First-principles data

Formula  Case  Functional  Remark  d<sub>31</sub> [pm/V]  d<sub>32</sub> [pm/V]  d<sub>15</sub> [pm/V]  d<sub>24</sub> [pm/V]
Y,Ge-codoped polar orthorhombic (Pca2_1) HfO<sub>2</sub> with Y on 12.5% and Ge on 6.25% of the cation sites and compensating vacancies on 3.12% of the O sites  stress-free, one Hf<sub>26</sub>Y<sub>4</sub>Ge<sub>2</sub>O<sub>62</sub> SQS, monodomain, 1 = long axis, 3 = polarization direction with fluorite as the nonpolar reference  DFT-PBEsol  not checked against measurements  -1.3  -1.3  1.9  13.0
polar orthorhombic (Pca21) Hf0.25Zr0.75O2 with Al on 6.25% of the cation sites and compensating vacancies on 1.56% of the O sites  stress-free, one quasi-random Zr23Hf7Al2O63 cell, single domain, axis 1 the long one and 3 along the polarization as counted from fluorite  DFT-HSE06  not checked against measurements  -4.2  -2.5  -4.7  12.5